B3LYP-D4/C-PCM gives the first-order saddle point in the aqueous H3O⁺ acid hydrolysis of the Cd-Te bond of the Cd(OH)(H2O)2-TeH cluster modelling CdTe (3 further explicit waters, etchant at 1 mol/L, hydrolysis; at this point: Cd-O forms and Cd-Te breaks) a Cd-Te distance (bond to the leaving group) of 3.608 Å, a magnitude of the imaginary frequency of 58 cm-1, a Cd-O distance (forming bond) of 2.390 Å and an angle between the forming bond and the bond to the leaving group of 67 degrees.